Computed values

MoSe2 (molybdenum selenide), 2D slab, +1% uniaxial strain in its plane, at right angles to a shortest lattice vector by PBEsol => mean distance to the nearest neighbour 2.515 Å, height between the outermost atoms 3.319 Å, shortest distance from Mo to its first shell of neighbours 2.515 Å, longest distance from Mo to its first shell of neighbours 2.523 Å, transverse strain in the plane -0.204 %
ilmenite SnMgO3 by rigid-ion Morse (force field) => bulk modulus 150 GPa
orthorhombic TiSi (titanium silicide) in Cmmm, no. 65, -1.5% biaxial strain in the (001) plane by r2SCAN (remark: without LO-TO splitting) => highest zone-center phonon 367 cm⁻¹
orthorhombic GeSi2N4 in Imma, no. 74, +1.6% biaxial strain in the (001) plane by SevenNet-0 (machine-learned potential) => energy relative to the unstrained cell 5.719 meV/atom, mean in-plane stress, positive in tension 6.190 GPa